Calculated properties

At the PBEsol level, ZnSc$_2$GeO$_6$ (No. 87) shows an electron effective mass of 1.66 m_e.

At the PBEsol level, InPb$_2$NbO$_6$ (No. 123) (remark: doubtful) shows an electron effective mass of 0.44 m_e.

At the LDA level, ordered HTa$_{0.5}$Nb$_{0.5}$O$_3$ (No. 146) shows an electron effective mass of 0.70 m_e.

At the PBEsol level, ordered Sc$_{0.25}$Ga$_{0.5}$Al$_{0.25}$N (No. 111) (under biaxial strain of -0.5% in the (001) plane) shows an electron effective mass of 0.27 m_e.

According to SCAN, La$_3$YO$_6$ (No. 6) (under biaxial strain of -1.5% in the (001) plane) has an electron effective mass of 1.21 m_e.

According to r2SCAN, Na$_2$MgC$_2$O$_6$ (No. 148) (at a pressure of 5 GPa) has an electron effective mass of 1.26 m_e.

According to PBE+D3, ordered In$_{0.2}$Al$_{0.8}$P$_{0.5}$Sb$_{0.5}$ (No. 8) (uniaxial strain ε = +3% along [010]) has an electron effective mass of 0.43 m_e.

According to mBJ, GaAlO$_3$ (No. 8) (under biaxial strain of -2% in the (001) plane) has an electron effective mass of 0.40 m_e.

According to PBE, Cs$_4$TiSnI$_{12}$ (No. 166) has an electron effective mass of 0.43 m_e.

At the rev-vdW-DF2 level, PF$_5$ (No. 194) shows an electron effective mass of 0.72 m_e.

According to r2SCAN, an ultrathin sheet of CdF$_2$ (uniaxial strain of +3.2% parallel to the shortest primitive vector) has an electron effective mass of 0.54 m_e.

At the PBE level, ordered NaAl$_{0.5}$In$_{0.5}$Si$_2$O$_6$ (No. 5) (under biaxial strain of +1.2% in the (001) plane) shows an electron effective mass of 0.45 m_e.

According to PBE+U, Zn$_2$SiO$_4$ (No. 121) has an electron effective mass of 0.36 m_e.

According to LDA, CdSn3O4 (P4mm) (remark: doubtful) has an electron effective mass of 0.92 m_e.

At the PBE level, ordered Sn$_{0.125}$Si$_{0.375}$Ge$_{0.5}$ (No. 115) (uniaxial strain ε = -0.8% along [001]) (remark: doubtful: the gap is so narrow that the bands may be inverted) shows an electron effective mass of 0.29 m_e.

At the PBEsol level, Bi$_2$Se$_3$ (No. 62) (at a pressure of 1.5 GPa) shows an electron effective mass of 0.34 m_e. Experiment gives Bi2Se3 (R-3m) at ambient pressure an electron mass of 0.16 m_e (density-of-states, from transport, extrapolated to band edge).

According to LDA, ordered SnS$_{1.25}$Se$_{0.75}$ (No. 156) (under biaxial strain of +1% in the (0001) plane) (remark: doubtful: the gap is so narrow that the bands may be inverted) has an electron effective mass of 0.30 m_e.

According to rev-vdW-DF2, ordered W$_{0.25}$Mo$_{0.75}$O$_3$ (No. 6) (uniaxial strain ε = +2.4% along [100]) has an electron effective mass of 1.17 m_e.

At the GLLB-SC level, matlockite (PbFCl) (No. 129) (+3% (001) biaxial strain, out-of-plane dimension fixed) shows an electron effective mass of 0.55 m_e.

According to PBE, TaNb$_2$VO$_{10}$ (No. 81) (under biaxial strain of -3.6% in the (001) plane) (remark: doubtful) has an electron effective mass of 1.26 m_e.

At the mBJ level, LuScSi$_2$O$_7$ (No. 5) shows an electron effective mass of 5.39 m_e.

At the r2SCAN level, BaPbZr$_2$O$_6$ (No. 25) (+3% (100) biaxial strain, out-of-plane dimension fixed) (remark: doubtful) shows an electron effective mass of 0.73 m_e.

According to TPSS, GeZrO4 (P-4m2) has an electron effective mass of 0.24 m_e.

At the SCAN level, LaSnAlTiO$_6$ (No. 216) (uniaxially strained by +2% along [111], zero transverse strain) shows an electron effective mass of 1.57 m_e.

According to r2SCAN, Sc$_2$GeSiO$_7$ (No. 8) has an electron effective mass of 2.30 m_e.

At the PBE level, ordered Sc$_{0.5}$Ga$_{0.5}$N (No. 156) (under biaxial strain of +1% in the (11$\bar{2}$0) plane) shows an electron effective mass of 0.21 m_e.

According to LDA, Ga$_4$Al$_2$SbPAs$_4$ (No. 5) (under biaxial strain of +2% in the (001) plane) has an electron effective mass of 0.04 m_e.

At the vdW-DF-cx level, monoclinic HfO$_2$ (under biaxial strain of -1.5% in the (001) plane) shows an electron effective mass of 1.31 m_e.

According to r2SCAN, ordered Sc$_{0.8}$In$_{0.2}$N (No. 166) has an electron effective mass of 0.42 m_e.

According to PBEsol, SnMgO$_2$ (No. 99) has an electron effective mass of 0.49 m_e.

According to WC, HfZr$_2$SiO$_8$ (No. 82) (remark: doubtful) has an electron effective mass of 2.60 m_e.

At the PBE level, HfGeSi$_4$N$_8$ (No. 216) shows an electron effective mass of 0.28 m_e.